Simulation summary

| Formula | Space group | System | Method | Remark | Result | expt. |
|---|---|---|---|---|---|---|
| Sn3P4 | P-43m | - | PBEsol | - | Poisson's ratio (Hill average) 0.224; longitudinal speed of sound in a polycrystal 4.184 km/s; transverse speed of sound in a polycrystal 2.495 km/s; elastic Debye temperature 284.3 K | - |
| Ca2AuO2Cl | R-3m | -2% biaxial strain parallel to (0001) | RS-DDH | - | calculated band gap 4.6 eV | - |
| CaSc2Te4 | I422 | - | PET-OMat-S (machine-learned potential) | doubtful: the cell is unstable against strain in DFT | elastic constant C11 15.47 GPa; elastic constant C12 28.49 GPa; elastic constant C13 12.21 GPa; elastic constant C33 75.23 GPa; elastic constant C44 -9.75 GPa | - |
| ZrCrSb | Pnma | - | HSE06 | - | largest spin moment on one atom 3.774 μB | - |
| NaHF2 | R-3m | - | PBEsol | - | calculated smallest direct gap 7.021 eV | - |
| Hg8S3Se4Te | P4/mmm | - | PET-MAD-S 1.6 (machine-learned potential) | - | formation energy -0.1 eV/atom | - |
| CaMgPb2P4 | C2 | - | r²SCAN | - | lattice constant a 8.809 Å; lattice constant b 11.82 Å; lattice constant c 6.229 Å; density 4.365 g/cm³; mean distance to the nearest neighbour 2.618 Å | - |
| CoPt4Zn | P4/mmm | - | PBEsol | - | bulk modulus 247 GPa | - |
| ordered Mg0.5Zn0.5Se | P3m1 | ε = +4.5% along [0001], all other strain components zero | r²SCAN | - | electron effective mass 0.16 m_e | - |
| Au3AgIn3Bi2 | C222_1 | lattice parameters set to Au3AgIn3Sb2 values | PBEsol | - | density of states within about 0.4 eV of the Fermi level 0.347 states/eV per atom | - |
| KRb3Li4Te4 | I4mm | -1.5% biaxial strain in (001), no Poisson relaxation | PBEsol | doubtful | hole mass (harmonic mean over directions) 0.721 m_e | - |
| PdAu4Ag3 | I4/mmm | - | SevenNet-l3i5 (machine-learned potential) | - | volume 18 Å³/atom | - |
| rock salt ZnO | - | -0.5% strain applied along the [111] axis | mBJ | doubtful | hole mass (harmonic mean over directions) 0.953 m_e | unstrained ZnO (P63mc): hole mass 0.59 m_e (overall value) |
| Rb2HfCl4Br2 | C2/m | - | PBEsol | doubtful | electron effective mass 1.42 m_e | - |
| Sb4Te2S | R-3m | - | HSE06+D3(BJ) | - | calculated band gap 0.0 eV | - |
| Cd2BiPS6 | Cmc2_1 | - | PBEsol | - | calculated smallest direct gap 1.064 eV | - |
| TiSe2 | P6_3mc | -1.6% biaxial strain parallel to (0001) | r²SCAN+rVV10 | - | density of states within about 0.2 eV of the Fermi level 0.277 states/eV per atom | - |
| Mo2TiVO8 | Cmmm | - | r²SCAN | not the ground state | density of states within about 0.4 eV of the Fermi level 0.313 states/eV per atom; spin polarisation near the Fermi level 48.29 %; largest spin moment on one atom 1.357 μB | - |
| C10H4Cl5NO2S | P-1 | -2% strain applied along the [001] axis | r²SCAN+D3(BJ) | - | energy relative to the unstrained cell 0.190 meV/atom; uniaxial stress, positive in tension -0.193 GPa | - |
| CaCuAuSn2 | P1 | - | SevenNet-0 (machine-learned potential) | - | formation energy -0.4 eV/atom | - |
| Ti6MnSb2 | P-62m | - | TM | - | density of states within about 0.2 eV of the Fermi level 1.106 states/eV per atom | - |
| Rb2O8IBr | I-4m2 | at 5 GPa | HSE06 | - | calculated smallest direct gap 4.713 eV | - |
| Zn2SbV3O8 | R-3m | - | optPBE-vdW | not the ground state | density of states within about 0.4 eV of the Fermi level 0.428 states/eV per atom; spin polarisation near the Fermi level 91.72 %; largest spin moment on one atom 1.872 μB | - |
| YIn2Hf3C5N | P1 | - | optPBE-vdW | - | density of states within about 0.4 eV of the Fermi level 0.404 states/eV per atom | - |
| NbSnS2Se2 | P-3m1 | +1% biaxial strain parallel to (0001) | r²SCAN+D3(BJ) | - | lattice constant a 3.617 Å; lattice constant c 12.00 Å; density 5.296 g/cm³; mean distance to the nearest neighbour 2.591 Å; shortest distance from Se to its first shell of neighbours 2.623 Å; longest distance from Se to its first shell of neighbours 2.623 Å | - |
| NbNi2Fe | P4/mmm | - | PBEsol | - | formation energy 0.0 eV/atom | - |
| Ga3In4As4Sb3 | R3m | - | r²SCAN | - | lattice constant a 4.330 Å; lattice constant c 74.17 Å; density 5.517 g/cm³; mean distance to the nearest neighbour 2.568 Å; shortest distance from Sb to its first shell of neighbours 2.653 Å; longest distance from Sb to its first shell of neighbours 2.838 Å | - |
| NbCu4 | I4/m | - | PET-OMat-S (machine-learned potential) | without LO-TO splitting | highest zone-center phonon 237 cm-1 | - |
| Ca2SnO4 | Pbam | +3% biaxial strain parallel to (100) | PET-MAD-S 1.6 (machine-learned potential) | - | energy relative to the unstrained cell 17.49 meV/atom; mean in-plane stress, positive in tension 6.893 GPa | - |
| Nb3Ru5Ni4 | Pmmm | -1% biaxial strain parallel to (100) | r²SCAN+rVV10+SOC | - | volume 13 Å³/atom | - |
| Na3TaF8 | C2/c | - | LDA | - | calculated band gap 5.0 eV | - |
| InAl3BN5 | Cm | - | r²SCANh | - | calculated smallest direct gap 3.432 eV | - |